Computed values

Ni2ZnAl2 (0001) surface (P-3m1, trigonal), slab thickness = 9.7 Å by GGA-PBEsol => electron work function 4.34 eV
Fe6GaGe (Fm-3m, cubic) by r²SCAN-L => E_form -0.11 eV/atom
ScAgP2O7 (C2), neutral P vacancy, 33-atom cell by r²SCAN => cell spin magnetic moment 3 μ_B, maximum spin magnetic moment on a single atom 0.637 μ_B
MgIrGe (001) surface (P4/nmm, tetragonal), slab thickness = 12.3 Å by SCAN+rVV10 => electron work function 3.38 eV
Ca2IrCuN (P4/mmm, tetragonal), ruthenium dopant on an iridium site, 1-in-6 replacement by r²SCAN => lattice constant a 4.980 Å, c lattice constant 3.752 Å, average distance from the impurity site to the 2 nearest atoms 1.865 Å, relative change in mean atomic volume 0.019 %
ZrTiSi (P31m, trigonal), neutral silicon vacancy defect (next to 6 Ti and 3 Zr), 27-atom host supercell by HSE => average DOS within approximately ±0.4 eV of the Fermi level 0.497 states/eV per atom
Ti2Al5 (C2/m, monoclinic) by DFT-LDA => average DOS within approximately ±0.2 eV of the Fermi level 0.609 states/eV per atom
MgPd4Sn2 (0001) surface (R-3m, rhombohedral), slab thickness = 14.5 Å by r²SCAN => average nearest-neighbor distance 2.650 Å, distance between the top and bottom atomic planes of the slab 12.28 Å, minimum atomic pair distance r_min 2.549 Å
Mo2Zn (10-10) surface (P-3m1, trigonal), slab thickness = 15.3 Å by r²SCAN+D3(BJ) => surface energy 3.66 J m⁻²
spodumene (LiAlSi2O6), (001) surface, slab thickness = 9.8 Å by HSE => electron affinity χ 2.37 eV
AgCN4H4 (P-1, triclinic), cadmium dopant on a silver site, 1-in-4 replacement by GGA-PBEsol => cell spin magnetic moment 1 μ_B, maximum spin magnetic moment on a single atom 0.483 μ_B
Ni9PbGe2 (P-3m1, trigonal) by GGA-PBEsol => isotropic shear modulus μ (Hill approximation) 82.87 GPa, Young's modulus E in the Hill approximation 218.4 GPa, frequency of the highest optical mode at Γ in the computed cell 296.7 cm-1, enthalpy of mixing ΔH_mix from the Pm-3m end members Ni3Ge and Ni3Pb 33.99 meV/atom, ν (Hill average) 0.318, polycrystalline longitudinal sound velocity 5.458 km s⁻¹